Simulation summary

crystal & system & functional & remark & isotropic part of the ¹⁹⁷Au hyperfine tensor [MHz] & gold-197 anisotropic hf parameter b (A∥ = a + 2b) [MHz] \\
\hline
diamond cubic silicon & H_i-Au_Si, charge -1, spin 1/2, about C1 symmetry, nucleus: Au with 1 H at 1.62 Å and 4 Si at 2.39 to 2.45 Å, part of the defect, 2.45 Å from the atom with the most spin & DD-PBE0 on HSE06 geometries & transition-metal guests' couplings missed their lab check; the orbital term is left out, and may be large & -19.5 & 17.4 \\